Computed values

LAK with a full core hole on r2SCAN geometries run on amorphous In-Ga-Zn oxide (In:Ga:Zn = 5:1:3), mean spectrum of 32 random O atoms, defect-free, 1 eV broadening, energy scale calibrated to ZnO's measured peak (remark: such values missed their lab check; a learned potential made the glass) finished: onset of the O K-edge absorption (where the cross-section reaches 0.25 Mb) = 531.63 eV, centroid of the O K-edge absorption (over 528 to 548 eV) = 538.37 eV, peak energy of the O K-edge absorption (the only peak) = 533.8 eV
r2SCAN+rVV10 run on bare Cu(111), MoCl5 adsorbed on a full inhibitor layer of butanethiol (bound by BuSH → C4H9S* + ½ H2; 6.1 per nm²), less one molecule per cell,, 1.48 nm² cell (remark: it binds more strongly between the inhibitors; the adsorbed precursor is ionized, so this holds only at about one per cell) finished: shortest distance from the molecule's Cl to an inhibitor's H = 2.80 Å, height of the precursor's Mo above the undisturbed layer's top heavy atom = 1.7 Å, net Bader charge of the adsorbed molecule = -0.71 e
r2SCAN+rVV10 run on (2×1)-reconstructed Si(100) surface with each dimer atom capped by a single H, band of the scissor of CH2 bonded to C and Si (one mode per cell) at the reacting site after the step Si-H* + Si(nPr)(OMe)3 → Si-Si(nPr)(OMe)2* + MeOH, 1.2 nm² cell (remark: the product may have lower forms) finished: harmonic wavenumber = 1426 cm-1
r2SCAN+rVV10 run on Hf(NMe2)4 adsorbed on hydroxylated hexagonal La2O3(0001), with 10.0 OH per nm², coverage 0.83 per nm², intact (remark: one of several forms of this termination; the surface is metastable, as it has a lower form) finished: deformation energy of the surface = 1.19 eV, deformation energy of the adsorbate = 2.76 eV, interaction energy of the deformed adsorbate and surface = -6.09 eV, nonlocal dispersion term of the adsorption energy = -0.93 eV
r²SCAN run on amorphous Ga-Zn oxide (Ga:Zn = 1:2), 15 O atoms (those within 4 Å of the defect) at an O vacancy holding two H (charge 0; as two H on metals; the missing O was bonded to 1 Ga and 3 Zn; nearest metals Zn at 1.6 Å, Ga at 1.9 Å, Zn at 1.9 Å, Zn at 3.0 Å and Zn at 3.2 Å) (remark: not checked against measurements; a learned potential made the glass) finished: mean initial-state O 1s binding-energy shift (relative to the same atoms without the defect) = -0.09 eV
ωB97M-V//ωB97X-D3(BJ) run on gaseous WCl5(NH2), name: amidopentachlorotungsten (remark: not checked against measurements) finished: vertical ionization energy = 10.49 eV, adiabatic ionization energy = 9.47 eV
r²SCAN run on F on O's site in amorphous In-Zn oxide (In:Zn = 5:1), mean over sites, Fermi level at the conduction band minimum, against ½F2 and ½O2 (remark: a learned potential made the glass; not checked against measurements; some sites trap no further electrons; some of its traps are shallow in r2SCAN, and may ionise in a larger cell) finished: formation energy (charge -1) = 0.82 eV
r2SCAN+rVV10 on r2SCAN geometries run on Ge atom inserted into amorphous Al2O3, charge +2, Fermi level at mid-gap, mean over cells' lowest sites (remark: not checked against measurements; a learned potential made the glass) finished: solution energy (against bulk Ge) = 1.27 eV, solution energy (against a free Ge atom) = -2.79 eV
rev-vdW-DF2 run on the reaction SiCl2F* → SiClF* + Cl* on Si-terminated PtSi(011) (axes b < a < c) (remark: this method missed its lab check) finished: activation barrier from the adsorbed reactant = 0.34 eV
RPBE//rev-vdW-DF2 run on adsorbed TaHCl4 + adsorbed H → adsorbed TaCl4 + adsorbed H2 on Al-terminated Al3Ta(110) (remark: a lower minimum lies just before the saddle) finished: activation barrier from the separately adsorbed reactants = 0.97 eV
PBE0-D3(BJ)//ωB97X-D3(BJ) run on the gas-phase dissociative ionization e⁻ + GaCl3(OH2) → GaCl2(OH2)⁺ + Cl + 2 e⁻ (remark: not checked against measurements) finished: thermochemical threshold energy at 0 K = 11.27 eV
HSE06 run on wurtzite GaN [P63mc], interstitial Fe, in the lowest form on its migration path (remark: the supercell may bias an open shell's anisotropy; not checked against measurements) finished: lowest principal value of the elastic dipole (positive if it expands the crystal) (charge +2, Fermi level at the valence band top) = 13.5 eV, middle principal value of the elastic dipole (positive if it expands the crystal) (charge +2, Fermi level at the valence band top) = 18.8 eV, highest principal value of the elastic dipole (positive if it expands the crystal) (charge +2, Fermi level at the valence band top) = 18.8 eV